Simulation summary

[RPBE//r2SCAN+rVV10] Si0.5Ge0.5(100)-(2×1), with one H on each dimer atom, reaction Si-H* + SiMe3(NMe2) → Si-SiMe3* + HNMe2 (ligand exchange on a hydrogen-ended surface), 1.22 nm² cell (remark: not checked against measurements; one random arrangement of the alloy): activation barrier (from the adsorbed state) = 1.57 eV, transition-state energy (relative to the separated reactants) = 1.92 eV, reverse barrier (from the adsorbed products) = 1.37 eV, overall barrier (largest rise from any state to a later one, desorption included) = 1.92 eV
[r2SCAN + a Boltzmann size-effect model] rock-salt tin arsenide, single-crystalline, (001) top surface, in-plane current with I ⟂ [110], specularity parameter p = 0 at all surfaces (remark: not checked against measurements; its bulk resistivity comes from a calculation that missed its lab check; the phonons aren't converged): square-wire resistivity at 295 K (5 nm wide) = 30.4 μΩ cm, square-wire resistivity at 295 K (10 nm wide) = 19.6 μΩ cm, square-wire resistivity at 295 K (20 nm wide) = 14.2 μΩ cm
[rev-vdW-DF2] reaction SiH3SiH* → SiH3* + SiH* on Si/Ti-terminated C54-TiSi2(131) (axes a < b < c) (remark: not checked against measurements; an adsorbate has partly split): reaction energy (each species adsorbed separately) = -0.61 eV
[r2SCAN+rVV10] β-Si3N4(0001) at a coverage of 6.0 F nm⁻² plus 6.0 NH nm⁻², ligand transfer F* + Al(CH3)3 → CH3* + AlF(CH3)2, which hands CH3 to a top Si atom (originally bonded to 3 N and 1 F), simulation cell with a 1.50 nm² cross-section parallel to the surface: Bader charge of the reacting Si atom at the transition state = 3.16 e, Bader charge of the reacting F atom at the transition state = -0.94 e, Bader charge of the reacting Al atom at the transition state = 2.43 e, Bader charge of the reacting C atom at the transition state = -0.75 e
[r2SCAN on PBEsol geometries] Rh (Fm-3m), interstitial Cl at the 1/2⟨110⟩ edge dislocation, Burgers vector 1/2⟨110⟩, line along ⟨112⟩, glide plane (111), one defect per 9.3 Å of line (remark: this method missed its lab check in other metals): binding energy to the dislocation (positive if they attract) = 3.73 eV
[LAK on r2SCAN geometries] amorphous In-Ga-Zn oxide (In:Ga:Zn = 1:1:2), O atom (bonded to 1 In and 3 Zn at 1.95 to 2.16 Å), defect-free, quenched sample 6 (remark: such values missed their lab check; a learned potential made the glass): quadrupole coupling C_Q of ¹⁷O = -2.28 MHz
[rev-vdW-DF2] dissociation of SiClOCH(CH2N(CH3)2)(CH3)* into SiOCH(CH2N(CH3)2)(CH3)* and Cl* on Ni/Si-terminated NiSi(111) (remark: not checked against measurements): reaction energy (each species adsorbed separately) = -0.72 eV
[r2SCAN] 2H-tungsten disulfide (P63/mmc), pair made of a carbon-for-sulfur substitution and a missing tungsten atom (C_S–v_W), 2H stacking, cell parameters taken from experiment, defect charge -2 (remark: such values missed their lab check, which had only other elements): initial-state S 2p binding-energy shift from the perfect crystal (one atom 2.0 Å from the defect's centre) = -0.26 eV, initial-state W 4f binding-energy shift from the perfect crystal (one atom 2.2 Å from the defect's centre) = -0.80 eV, initial-state S 2p binding-energy shift from the perfect crystal (one atom 2.5 Å from the defect's centre) = -0.25 eV, initial-state S 2p binding-energy shift from the perfect crystal (one atom 2.6 Å from the defect's centre) = -1.67 eV, initial-state S 2p binding-energy shift from the perfect crystal (one atom 2.7 Å from the defect's centre) = -1.77 eV, initial-state W 4f binding-energy shift from the perfect crystal (one atom 2.9 Å from the defect's centre) = -1.15 eV
[scalar-relativistic PBE0] two-atom system of uncharged Sb and Re in free space, lowest electronic state found, relative to the separated-atom limit (remark: not checked against measurements; lacks spin-orbit coupling, which matters here): interaction energy (1.8 Å apart) = 7.634 eV, interaction energy (2 Å apart) = 1.112 eV, interaction energy (2.2 Å apart) = -1.247 eV, interaction energy (2.4 Å apart) = -1.806 eV
[PBE0-D3(BJ)/SMD//B3LYP-D4] aqueous cleavage of the Si-Cl bond of Si(OSiH3)(OH)2-Cl (a cluster model of SiO2 with leftover Cl) by HF, explicit solvation by 3 further H2O, 1 mol dm⁻³ etchant, direct mechanism involving no adduct, as an alternative to the lowest route found (remark: this method missed its lab check): Gibbs energy barrier at 25 °C (largest rise from the reactants or any minimum reached first) = 49.7 kJ/mol
[HSE06 on r2SCAN geometries] amorphous In-Ga-Zn oxide (In:Ga:Zn = 5:1:6), O atom (bonded to 3 In and 1 Zn at 2.00 to 2.26 Å), defect-free, quenched sample 4 (remark: such values missed their lab check; a learned potential made the glass): quadrupole coupling C_Q of ¹⁷O = -1.81 MHz
[ωB97M-V//ωB97X-D3(BJ)] the gas-phase dissociative ionization e⁻ + IrCp(CO)(NH3) → IrCp(NH3) + CO⁺ + 2 e⁻ (remark: not checked against measurements): thermochemical threshold energy at 0 K = 16.91 eV
[ωB97M-V/SMD//B3LYP-D4] breaking of the Ge-O bond in a cluster model of GeO2, Ge(OH)2F-OGe(OH)3, on reaction with HF in the aqueous phase, 3 additional explicit H₂O, etchant at 1 mol L⁻¹, associative reaction path (remark: this method missed its lab check): Gibbs energy of the fourth intermediate relative to the separated reactants (adduct, 25 °C) = 15.5 kJ/mol, Gibbs energy of the fifth intermediate relative to the separated reactants (adduct, 25 °C) = 14.7 kJ/mol, Gibbs energy of the sixth transition state relative to the separated reactants (Ge-O breaks, 25 °C) = 16.9 kJ/mol, Gibbs energy of the product complex relative to the separated reactants (25 °C) = 0.8 kJ/mol
[DD-r2SCAN] HfZrO4 (Pc), vacancy of Zr, net spin 1 μB at charge -3 and 0 μB at charge -4, in a metastable form at charge -4 (remark: one charge is never the lowest (negative U); such values missed their lab check): vertical emission energy if radiative (electron capture at charge -3) = 2.35 eV, vertical photoionization energy (electron release from charge -4) = 5.62 eV
[harmonic transition-state theory on RPBE//rev-vdW-DF2] reaction Ti(N(CH3)2)2(NH2)Cl2* → Ti(N(CH3)2)2(NH2)Cl* + Cl* on N/Ti-terminated TiN(100): log10 of the forward rate constant in s⁻¹ (200 °C) = 7.6, log10 of the forward rate constant in s⁻¹ (300 °C) = 8.5, log10 of the forward rate constant in s⁻¹ (400 °C) = 9.1, log10 of the backward rate constant in s⁻¹ (300 °C, per site at unit coverages) = 6.7
[r2SCAN-D4//ωB97X-D3(BJ)] gaseous TaCl4(OtBu), name: (tert-butoxo)tetrachlorotantalum (remark: not checked against measurements): vertical ionization energy = 9.77 eV, adiabatic ionization energy = 9.32 eV, vertical electron affinity = 1.51 eV, adiabatic electron affinity = 1.79 eV, anion vertical detachment energy = 2.09 eV
[DD-RSH-CAM] HfO2 (P42/nmc), W on Hf's site (remark: this charge state isn't settled): distance from the W atom to its nearest neighbour, O (charge -1) = 2.07 Å, displacement of the W atom from the lattice site (charge -1) = 0.33 Å, distance from the W atom to its nearest neighbour, O (charge -2) = 2.05 Å, displacement of the W atom from the lattice site (charge -2) = 0.46 Å
[HSE06 on r2SCAN geometries] amorphous InGaZnO4, O atom (neighbours Ga at 1.87 Å (which has 4 O), Ga at 1.92 Å (5 O), In at 2.09 Å (5 O); 2.91 Å from the defect) at an O vacancy (charge 0; the missing O was bonded to 2 In and 1 Ga; nearest metals In at 1.4 Å, Ga at 1.7 Å, In at 2.2 Å, Ga at 3.7 Å and Ga at 3.7 Å) (remark: such values missed their lab check; a learned potential made the glass): quadrupole coupling C_Q of ¹⁷O = 4.52 MHz, field-gradient asymmetry η = 0.20
[PBE0-D3(BJ)//ωB97X-D3(BJ)] gas-phase dissociative ionization e⁻ + SnH2(tBu) → SnH2⁺ (as loosely held pieces) + tBu + 2 e⁻ (remark: not checked against measurements): thermochemical threshold energy at 0 K = 9.04 eV
[ωB97M-V/SMD//B3LYP-D4] cleavage of the Si–O bond of Si(OH)3-OH by F⁻ in water, 3 additional explicit H₂O, etchant at 1 mol L⁻¹, associative reaction path (remark: this method missed its lab check): electronic energy of the reactant complex relative to the separated reactants = -61.3 kJ/mol, electronic energy of the first transition state relative to the separated reactants (Si-F forms) = -40.5 kJ/mol, electronic energy of the intermediate relative to the separated reactants (adduct) = -52.1 kJ/mol, electronic energy of the second transition state relative to the separated reactants (Si-O breaks and 2 H transfers) = 1.3 kJ/mol, electronic energy of the product complex relative to the separated reactants = -44.3 kJ/mol
[LAK + Landauer transport] Σ7 (321)[-111] symmetric tilt grain boundary in bcc Mo (remark: the same calculation in r2SCAN missed its lab check): specific resistance = 0.798 fΩ m², mean electron reflection probability = 47.8 %, Landauer conductance per area = 0.5988 ×10¹⁵ S/m²
[HSE06] an In vacancy with added H near the interface of amorphous HfO2 on amorphous In2O3, 3.0 Å into the amorphous In2O3 from interface 1 (remark: one site in one model; includes a wider rearrangement of the stack; not checked against measurements): binding energy (positive if bound) relative to a free H atom (Fermi level at the CBM of amorphous In2O3) = 6.27 eV
[HSE06 on r2SCAN geometries] amorphous InGaZnO_x (In/Ga/Zn molar ratio 1/3/6), O atom (bonded to 2 In and 1 Zn; to 1 In, 1 Ga and 1 Zn without the defect; 2.67 Å from the defect) at an O vacancy holding two H (charge 0; as two H on metals; the missing O was bonded to 1 Ga and 3 Zn; nearest metals Zn at 2.0 Å, Zn at 2.1 Å, Ga at 2.6 Å, Zn at 2.8 Å and Zn at 3.3 Å) (remark: such values missed their lab check; a learned potential made the glass): quadrupole coupling C_Q of ¹⁷O = 4.41 MHz
[ωB97M-V/SMD//B3LYP-D4] the aqueous cleavage of the Si-O bond of Si(OH)F2-OSiH3 (a cluster model of SiO2) by H2SO4, 3 further explicit waters, etchant at 1 mol/L, its parts already together, associative path (remark: this method missed its lab check): electronic energy of the reactant complex relative to the separated reactants = -45.8 kJ/mol, electronic energy of the first transition state relative to the separated reactants (Si-O forms) = -32.9 kJ/mol, electronic energy of the first intermediate relative to the separated reactants (adduct) = -38.3 kJ/mol, electronic energy of the second transition state relative to the separated reactants (H transfer) = 3.6 kJ/mol, electronic energy of the second intermediate relative to the separated reactants (adduct) = -8.9 kJ/mol, electronic energy of the third transition state relative to the separated reactants (Si-O breaks) = -0.5 kJ/mol